DFT results

Pca2_1 HfO2 (001) slab in vacuum (6 cation layers), c polar, 52 Å² 1×2 cell, 2 × (OH⁻ on the P+ surface, H⁺ on the P− surface), 2 In replacing Hf in the outermost cation layer at P+, 1 oxygen vacancy per cell
functional: r²SCAN on r²SCAN+rVV10 geometries
remark: the same calculation in r2SCAN+rVV10 missed its lab check; includes a lasting rearrangement of the host
segregation energy from the film's middle (negative if favorable): -0.145 eV per In